Computed values

Formula & Symmetry & Case & Functional & Remark & Result & experiment \\
\hline
Zn$_{2}$Ta & No. 227 & - & r²SCAN+rVV10 & - & net spin moment 0.00 Bohr magnetons per atom & - \\
lithium nitride & No. 221 & - & r²SCAN & - & formation energy -0.44 eV atom⁻¹ & Li3N (P6/mmm): formation enthalpy -39.42 kcal/mol (298.15 K, weighted mean of two determinations, solution calorimetry) \\
ordered Ge$_{0.75}$Si$_{0.25}$ & No. 156 & - & r²SCAN & - & cell volume per atom 22.0 Å³/atom & - \\
BiB$_{2}$S$_{4}$ & No. 126 & - & r²SCAN & without LO-TO splitting & ω$_{max}$(Γ) 799 cm-1 & - \\
tungsten mononitride & No. 221 & spin-orbit: if heavy & the Boltzmann equation for a metal (on r²SCAN's electron-phonon coupling, with PBEsol's spin-orbit correction) & - & phonon contribution to the electrical resistivity at 300 K 21.72 μΩ·cm; minimum over directions of the phonon-limited resistivity ρ at 300 K (r2SCAN, with SOC correction if any) 21.72 μΩ·cm; ratio of worst-direction to best-direction resistivity in r2SCAN, after any SOC correction 1.00; electron mean free path λ at 300 K (r2SCAN, with any SOC correction) 5.6 nm; Drude momentum relaxation time of electrons at 300 K in r2SCAN, with any spin-orbit coupling correction included 7.7 fs; ρ(300 K) for 8 nm × 8 nm wire (r2SCAN, SOC-corrected where applicable) 36.7 μΩ·cm & - \\
beta-LiPb & Pm-3m & - & r²SCAN & - & net spin moment 0.00 Bohr magnetons per atom & - \\
LiBC & P63/mmc & - & HSE & - & net spin moment 0.00 Bohr magnetons per atom & - \\
ZrHf$_{2}$N$_{2}$ & No. 160 & - & r²SCAN & - & net spin moment 0.00 Bohr magnetons per atom & - \\
lithium iron arsenide & No. 129 & - & r²SCAN & - & mass density 4.84 g/cm³; decomposition energy (negative if stable) -11 meV atom⁻¹; cohesive energy (E$_{coh}$) 3.53 eV atom⁻¹; total DOS at the Fermi energy 0.08 per eV per atom & - \\
BeZnO$_{2}$ & No. 92 & - & HSE & - & calculated energy gap 4.62 eV & - \\
Ga3BN4 & Cm & (010) surface & r²SCAN & - & valence band maximum below the vacuum level 5.63 eV & - \\
ordered Ga$_{0.25}$Al$_{0.75}$As & No. 160 & - & r²SCAN & - & r2SCAN Boltzmann-transport lattice thermal conductivity κ$_{l}$ along the best-conducting direction at 300 K 53.23 W/(m·K) & - \\